formula, space group, system, functional, remark, result
HfZrNbN3 (11-20), P3m1, 8.0 Å thin film, DFT (r2SCAN), -, N(E) within ~0.2 eV of E_F 0.463 states/eV per atom
Fe2CoNi, I-4m2, "(100) surface, 3.5 Å film", DFT-PBEsol, -, surface energy γ 2.69 J/m²
α-quartz SiO2, -, "Ge at the Si position, sublattice concentration 1/9", DFT (r2SCAN), -, cell length a 4.927 Å; c 5.435 Å; mean distance between the dopant and its 4 nearest neighbours 1.729 Å; volumetric strain based on volume per atom 0.805 %
Ge3N4, I-43d, -, DFT-PBEsol, -, theoretical maximum bandgap in the neighbourhood of the Fermi energy 1.847 eV; theoretical electronic gap between occupied and empty levels 1.847 eV
NbWS2Te2, Cm, -, r²SCAN+D3(BJ), -, N(E) within ~0.2 eV of E_F 0.601 states/eV per atom
GeSiCSn, P3m1, -, DFT-PBEsol, -, volume 18.4 Å^3/atom
Y3ScO6, R3, "Hf at the Y position (site 2 of 3), sublattice concentration 1/9", AM05, doubtful, total magnetic moment per cell 1 Bohr magnetons; maximum spin magnetic moment on a single atom 0.263 Bohr magnetons
MgIn2 (010), C2/m, 6.5 Å thin film, r²SCAN+D3(BJ), -, vacuum work function 4.07 eV